Simulation summary

Re (P63/mmc), free-standing 1.05 nm thick (10-11) film, 10 atomic layers, both faces Re-terminated and cut 0.35 Å above the next layer, 300 K, current along [11-2-3] / PBEsol on rescaled r²SCAN geometries (remark: not checked against measurements) / ballistic conductance per width: 8.95 G₀/nm / ballistic conductance per cross-sectional area: 0.661 ×10¹⁵ S/m² / ratio to the bulk's ballistic conductance per area: 0.464 / ratio to the bulk's conductivity (at the same constant relaxation time): 0.203
CoSi (P213), free-standing 0.62 nm thick (110) film, 12 atomic layers, both faces Si-terminated and cut 0.58 Å above the next Co/Si layer, with 3.7 F atoms/nm² adsorbed in an ordered layer on the top face, 300 K, current along [001] / RPBE on rescaled r²SCAN geometries (remark: not checked against measurements; functionals differ widely on its moments) / ballistic conductance per width: 2.17 G₀/nm / ballistic conductance per cross-sectional area: 0.267 ×10¹⁵ S/m² / ratio to the bulk's ballistic conductance per area: 3.54 / ratio to the bulk's conductivity (at the same constant relaxation time): 3.38 / share of the ballistic conductance in the majority spin channel: 66 % / ratio to the clean film's ballistic conductance (along the same crystal direction): 0.749
Al$_3$Hf (I4/mmm), free-standing 1.16 nm thick (101) film, D022 structure, 13 atomic layers, both faces Al-terminated and cut 0.90 Å above the next Al layer, 300 K, current along [010] / RPBE on rescaled r²SCAN geometries (remark: not checked against measurements; partly reconstructed from the ideal cut) / ballistic conductance per width: 5.65 G₀/nm / ballistic conductance per cross-sectional area: 0.371 ×10¹⁵ S/m² / ratio to the bulk's ballistic conductance per area: 0.727 / ratio to the bulk's conductivity (at the same constant relaxation time): 0.613
Al3Ir (P63/mmc), free-standing 1.49 nm thick (11-20) film, 7 atomic layers, 300 K, current along [0001] / r²SCAN (remark: not checked against measurements) / ballistic conductance per width: 3.94 G₀/nm / ballistic conductance per cross-sectional area: 0.204 ×10¹⁵ S/m² / ratio to the bulk's ballistic conductance per area: 0.614 / ratio to the bulk's conductivity (at the same constant relaxation time): 0.578